Formula, Space group, Theory, Remark, Highest zone-center phonon frequency [cm⁻¹]
tetragonal HfTaNbC₃, I4mm, PBEsol, without LO-TO splitting, 645
rhombohedral YHgNS, R-3m, r2SCAN+D3(BJ), without LO-TO splitting, 324
Rb4CdP2, R-3m, PBEsol, without LO-TO splitting, 342
monoclinic NaVOCl₄, C2, BEEF-vdW, without LO-TO splitting, 971
tetragonal Ti₅Fe, P4/mmm, MACE-MPA-0 (machine-learned potential), without LO-TO splitting, 291
rhombohedral Ti₂AlC, R3m, SevenNet-0 (machine-learned potential), without LO-TO splitting, 539
HfZrO4, Cmmm, PET-OMAD-S (machine-learned potential), without LO-TO splitting, 761
orthorhombic Mo₂AsP, Imm2, SevenNet-0 (machine-learned potential), without LO-TO splitting, 385